Computed values

Q: What does GGA-PBEsol give for Sr4Ag3AuBi4 [Cm]?
A: The E_f is -0.66 eV/atom.

Task: estimate the MACE-MPA-0 (machine-learned potential) result for BaAlBSnO6 [R3].
Answer: E_f -2.49 eV/atom

Q: What does PET-OMAD-S (machine-learned potential) give for BaCaAuAs [F-43m]?
A: The E_f is -0.87 eV/atom.

Task: estimate the MACE-MPA-0 (machine-learned potential) result for YSc3O6 [R-3].
Answer: E_f -3.59 eV/atom

Task: estimate the LAK result for HgMg3Se4 [P-43m].
Answer: E_f -1.08 eV/atom

Task: estimate the HSE06 hybrid DFT result for Cd3Sn3BiAs2Sb3 [Cm].
Answer: E_f -0.07 eV/atom

Q: What does r2SCAN meta-GGA give for Ti2IrNiCu2Al2 [P-4m2]?
A: The E_f is -0.61 eV/atom.

Q: What does optB86b-vdW give for TiRh2Zn [Pmmm]?
A: The E_f is -0.74 eV/atom.

Task: estimate the r2SCAN meta-GGA result for Hf3Ru [Immm].
Answer: E_f -0.37 eV/atom

Task: estimate the GGA-PBEsol result for B4P2AsSb [Pmm2].
Answer: E_f -0.05 eV/atom

Task: estimate the r2SCAN meta-GGA result for BaCa4Bi2O2 [Pmm2].
Answer: E_f -1.92 eV/atom

Task: estimate the HSE06 hybrid DFT result for Na4PdPtH4 [Cmmm] (remark: doubtful: it includes the strain energy of another functional's geometry).
Answer: E_f -0.36 eV/atom

Task: estimate the vdW-DF3-opt1 result for Zn2AsN3 [Cmc21].
Answer: E_f -0.07 eV/atom

Task: estimate the r2SCAN meta-GGA result for YIrGa5 [P4/mmm].
Answer: E_f -0.60 eV/atom

Task: estimate the SevenNet-0 (machine-learned potential) result for MgGa2Te2Se2 [C2].
Answer: E_f -0.66 eV/atom

Q: What does DFT-LDA give for Y6SbAs3Se2 [C2] (remark: doubtful: it includes the strain energy of another functional's geometry)?
A: The E_f is -1.68 eV/atom.

Task: estimate the HSE06 hybrid DFT result for Co3Cd2B2 [Cmmm].
Answer: E_f 0.01 eV/atom

Q: What does OFR2 give for YZrAl [P4/nmm]?
A: The E_f is -0.31 eV/atom.

Q: What does PET-OMat-S (machine-learned potential) give for In2Sc2AlN5 [R3m]?
A: The E_f is -0.86 eV/atom.

Q: What does HSE06 hybrid DFT give for BaCdGe [P63/mmc] (remark: doubtful: it includes the strain energy of another functional's geometry)?
A: The E_f is -0.53 eV/atom.

Task: estimate the OFR2 result for MoNiSi2 [P4/nmm] (remark: doubtful: it includes the strain energy of another functional's geometry).
Answer: E_f -0.47 eV/atom

Task: estimate the r2SCAN meta-GGA result for Sn2Si7C [R3m].
Answer: E_f 0.23 eV/atom

Q: What does HSE06+D3(BJ) give for Hf2ZrTiSe8 [P3m1]?
A: The E_f is -1.46 eV/atom.

Q: What does r2SCAN meta-GGA give for Rb2I2Br3Cl [R3m]?
A: The E_f is -1.23 eV/atom.